DFT results

Compound & Symmetry & Case & Functional & Result \\
\hline
Be$_{2}$MgP$_{2}$(11$\bar{2}$0) & P$\bar{3}$m1, #164 & 9.1 Å thick film & HSEsol & E$_{vac}$ − E$_{VBM}$ 5.22 eV \\
ordered In$_{0.2}$Al$_{0.8}$As$_{0.4}$Sb$_{0.6}$ & Cm, #8 & - & HSE12 & theoretical energy gap 1.68 eV \\
α-VAgO$_{3}$(001) & - & 7.9 Å thick film & DFT (PBEsol) & surface energy per unit area 0.40 J m-2 \\
Au$_{7}$Pt & Fm$\bar{3}$m, #225 & neutral gold vacancy defect (VAu) (next to 10 Au and 2 Pt), Au-rich limit, 32-atom supercell & DFT (r2SCAN) & defect formation energy 0.67 eV \\
SnAu$_{2}$Ba(11$\bar{2}$0) & R$\bar{3}$m, #166 & 11.9 Å thick film & DFT (r2SCAN) & average nearest-neighbor distance 2.961 Å; separation of the film's two opposite outermost atomic planes 9.671 Å; smallest interatomic separation 2.803 Å \\
Al & Fm-3m & (001) surface, 6.0 Å film & DFT (r2SCAN) & DOS within ~0.2 eV of E$_{F}$ 0.409 states/eV per atom \\
In$_{2}$ZnSe$_{4}$ & P3m1, #156 & 2D sheet, number of layers: 1 & PET-OMat-S+D3(BJ) (machine-learned potential) & ΔE$_{f}$ -0.44 eV/atom \\
Al$_{6}$PtY$_{2}$Ge$_{4}$ & R$\bar{3}$m, #166 & neutral germanium-on-aluminum antisite (GeAl) (next to 3 Ge and 1 Pt), 52-atom host supercell, chemical potentials taken from the elemental phases & DFT (r2SCAN) & defect formation energy 1.40 eV \\
Au$_{2}$Ag$_{2}$AsF(010) & Fdd2, #43 & 7.1 Å thick film & GAM & E$_{vac}$ − E$_{VBM}$ 5.49 eV \\
Bi2S2Se & - & sheet & r2SCAN+D4 & electron affinity (EA) 5.18 eV \\
PtRh(10$\bar{1}$1) & R$\bar{3}$m, #166 & 4.7 Å thick film & r2SCAN+SOC & E$_{vac}$ − E$_{F}$ 5.41 eV \\
Mg2MnGaN4 & Pmn21 & - & DFT (r2SCAN) & net magnetic moment μ 0.25 μB/atom \\